Calculated properties

At the WC level, trigonal Fe3VTi2 in P-3m1 (remark: doubtful) shows a density of states within about 0.4 eV of the Fermi energy of 0.786 states/eV per atom and a DOS spin polarization near E_F of 28.37 %. According to revPBE, the point defect Ga_Fe in tetragonal FeNi3 in P4/mmm (+2.4% equibiaxial strain parallel to (001), Ga doping level 25%) has a density of states within about 0.4 eV of the Fermi energy of 0.780 states/eV per atom, a DOS spin polarization near E_F of -47.70 %, a M_tot per cell of 15.02 μ_B and a maximum local spin moment of 2.798 μ_B. According to DFT (PBE), the point defect Te_Zn× in orthorhombic ZnLaCsTe3 in Cmcm (supercell size: 36 atoms) has an average outward breathing displacement of the defect's nearest neighbours of 0.390 Å and a maximum atomic displacement in the host lattice of 0.530 Å. At the DFT (PBEsol) level, tetragonal silica (SiO2) in I-4 (remark: doubtful: it includes the strain energy of another functional's geometry) shows a formation energy from the elements of -2.88 eV per atom. Measurements on SiO2 (phase not stated) find a formation enthalpy of -911 kJ/mol. According to PET-MAD-S 1.6 (machine-learned potential), a (10-10)-oriented surface of rhombohedral RbCs3Br2I2 in R-3m (4.5 Å thick film) has a surface energy γ of 0.19 J m-2. At the DFT (PBEsol) level, a (001)-oriented surface of monoclinic GaFeMnAs in P2_1 (14.1 Å thick film) shows a ⟨d_NN⟩ of 2.372 Å, a height difference between the highest and lowest nuclei in the film of 12.88 Å and a shortest nearest-neighbor distance of 2.296 Å. At the DFT (PBE) level, a (110)-oriented surface of cubic PbZn in Pm-3m (10.4 Å thick film) shows a surface energy γ of 0.30 J m-2. At the DFT (PBE) level, orthorhombic CoPt3Si4 in Cmc2_1 shows a density of states within about 0.4 eV of the Fermi energy of 0.248 states/eV per atom. At the PET-OMat-S (machine-learned potential) level, rhombohedral TiHfBN in R3m shows a formation energy from the elements of -1.15 eV per atom. At the revPBE level, a (001)-oriented surface of tetragonal ordered Ge0.5Si0.5O2 in P-42_1m (5.6 Å thick film) shows an IP of 7.83 eV. At the PET-OMat-S (machine-learned potential) level, a neutral In-on-P antisite in Al3InP4 in P-43m (32-atom cell, from the pure elements) shows a defect formation energy of 3.54 eV. According to PBE+D3(BJ), a 2D slab of monoclinic Bi4Sb2Te9 in C2/m (1-layer) has a cleavage energy E_cl of 0.45 J m-2. According to MACE-MPA-0 (machine-learned potential), cubic NaSbSe2 in Fd-3m has a volume of 26.4 Å³ per atom. According to HSE06@PBE, a (11-20)-oriented surface of rhombohedral GaInPAs in R3m (8.3 Å thick film) has a calculated bandgap of 1.79 eV. At the revPBE level, a neutral In vacancy in In2AsP in P-4m2 (32-atom cell, from the pure elements) (remark: doubtful: it includes the strain energy of another functional's geometry) shows a defect formation energy of 2.94 eV. At the r2SCAN+rVV10 level, a (100)-oriented surface of rutile vanadium dioxide in P4_2/mnm (11.4 Å thick film) (remark: doubtful) shows a density of states within about 0.2 eV of the Fermi energy of 0.629 states/eV per atom. According to DFT (PBE), a (111)-oriented surface of simple cubic germanium (9.2 Å thick film) (remark: doubtful: it includes the strain energy of another functional's geometry) has a surface energy γ of 0.77 J m-2. When Ge (Fd-3m) is measured, the surface energy is 1.06 J/m² ((111) face, near liquid nitrogen temperature). At the Stillinger-Weber (force field) level, Cd3Hg3SeS2Te3 in Cm shows a G_VRH of 20.43 GPa, an aggregate Young's modulus Y (VRH) of 53.91 GPa, a highest phonon frequency at q = 0 for the cell used in the calculation of 325.4 cm⁻¹, an energy of mixing ΔE_mix (reference states: CdHgSeTe and CdHgSTe, both in space group R3m) of -0.756 meV per atom, a ν_VRH of 0.319 and a v_L (polycrystal) of 3.358 km s⁻¹. According to r2SCAN meta-GGA, a (110)-oriented surface of rock-salt lanthanum antimonide in Fm-3m (11.4 Å thick film) has a work function of 3.57 eV. According to TPSS, Ta substituting for Th in ThSc3As4 in Pm-3m (1 in 4) has a density of states within about 0.4 eV of the Fermi energy of 0.292 states/eV per atom. At the DFT (PBEsol) level, trigonal PbSr2Cs3Cl9 in P-3m1 shows a volume of 35.5 Å³ per atom. At the DFT (PBEsol) level, a (010)-oriented surface of orthorhombic ordered ThSi0.5Ge0.5 in Pmc2_1 (5.9 Å thick film) shows a surface energy γ of 1.53 J m-2. According to PET-OMat-S (machine-learned potential), the point defect V_As× in zircon-type lutetium arsenate (pure-element reservoirs, 48-atom supercell) has a defect formation energy of 8.48 eV. At the DFT (PBE) level, the point defect Bi_Sn (next to 3 Ge and 1 Sn) in trigonal Sn2SiGe3 in P3m1 (substitution level 1/12) shows a lattice parameter a of 4.211 Å, a c-axis lattice parameter of 21.44 Å, a doped-site bond distance d_avg, averaged over the 4 nearest neighbours of 2.819 Å and a per-atom volume change ΔV/V_0 of 0.922 %.